compound, space group, system, functional, remark, result
RuAl, Pm-3m, "in tension along [111], other stresses relaxed", r2SCAN, "not checked against measurements; run without spin, though a magnetic state lies lower at the highest stress; in r2SCAN an instability sets in before the peak", engineering strain at the peak of the tensile stress–strain curve 17.5 %
wurtzite AlN with Hf on 6.25% of the cation sites and compensating vacancies on 2.08% of the cation sites, -, "(0001) film at 0% biaxial strain, one quasi-random Al44Hf3N48 cell", HSE06 on r2SCAN+rVV10 geometries, this method missed its lab check, computed band gap Eg (counting any defect levels) 3.91 eV
Kr + Sn system (two neutral atoms in free space), -, "lowest electronic state found, relative to the separate atoms", scalar-relativistic LDA, not checked against measurements, potential energy of interaction with the atoms 1.3 Å apart 65.50 eV; potential energy of interaction with the atoms 1.4 Å apart 45.10 eV; potential energy of interaction with the atoms 1.5 Å apart 31.07 eV; potential energy of interaction with the atoms 1.6 Å apart 21.35 eV; potential energy of interaction with the atoms 1.8 Å apart 9.949 eV; potential energy of interaction with the atoms 2 Å apart 4.469 eV
Cl dopant at the O site of amorphous In-Ga-O with cation ratio In:Ga = 2:1, -, "at an O site originally bonded to Ga at 1.86 Å, Ga at 1.94 Å, In at 2.26 Å, Fermi level at the conduction band minimum, against ½Cl2 and ½O2", r2SCAN, a learned potential made the glass; not checked against measurements; one site in one model; includes a lasting rearrangement of the glass, formation energy of the defect in the -1 charge state 4.33 eV